When AsS3F (space group Pc) is calculated with PBEsol+D3(BJ), the hole mass (harmonic mean over directions) is 0.777 m_e. We ran r2SCAN on MgB4 (space group Pnma) (+2.4% biaxial strain in the (100) plane) and found that its hole mass (harmonic mean over directions) is 0.328 m_e, its energy relative to the unstrained cell is 11.14 meV/atom and its mean in-plane stress, positive in tension is 8.239 GPa. We ran LDA on C4H9NO4Se (space group Pc) (at 4.5 GPa) and found that its hole mass (harmonic mean over directions) is 1.358 m_e. When HfZrSn2S8 (space group C2/m) (biaxially strained by -1.2% in the (001) plane) is calculated with r2SCAN, the hole mass (harmonic mean over directions) is 0.697 m_e, the energy relative to the unstrained cell is 2.373 meV/atom and the mean in-plane stress, positive in tension is -1.301 GPa.